Simulation summary

calcium zinc oxysulfide (No. 186); an optimally tuned hybrid (PBE-based); tuned share of exact exchange at short range: 33.8 %; spread of the Wannier function that it's tuned on: 2.15 Å²
chalcopyrite CuBS2; an optimally tuned hybrid (PBE-based); tuned share of exact exchange at short range: 24.4 %; spread of the Wannier function that it's tuned on: 3.36 Å²
NaBaAs (P-62m); an optimally tuned hybrid (PBE-based); tuned share of exact exchange at short range: 28.3 %; spread of the Wannier function that it's tuned on: 4.04 Å²
chalcopyrite zinc germanium dinitride; an optimally tuned hybrid (PBE-based); tuned share of exact exchange at short range: 21.2 %; spread of the Wannier function that it's tuned on: 1.46 Å²
rhombohedral bismuth(III) iodide; an optimally tuned hybrid (PBE-based); tuned share of exact exchange at short range: 35.7 %; spread of the Wannier function that it's tuned on: 2.29 Å²
SrCa2MoO6 (No. 146); an optimally tuned hybrid (PBE-based); tuned share of exact exchange at short range: 22.2 %; spread of the Wannier function that it's tuned on: 1.27 Å²